compound, space group, theory, remark, κ_lat along the a axis at 300 K from the phonon Boltzmann equation in r2SCAN [W/mK], "lattice thermal conductivity along the b axis at 300 K (BTE, r2SCAN) [W/mK]", lattice thermal conductivity along [001] at 300 K obtained by solving the BTE with r2SCAN force constants [W/mK], "directionally averaged lattice thermal conductivity κl at 300 K for a monoisotopic composition (Peierls–Boltzmann equation, r2SCAN) [W/mK]", "lattice thermal conductivity along the most conductive direction at 300 K (BTE, r2SCAN) [W/mK]"
Cu2ScSe3, "C2/m, monoclinic", r2SCAN, "without scattering by electrons; metallic, and in good metals electrons carry most of the heat; the lattice part leaves out scattering by electrons, so may be too high", 1.99, 2.43, 1.29, 1.94, 2.43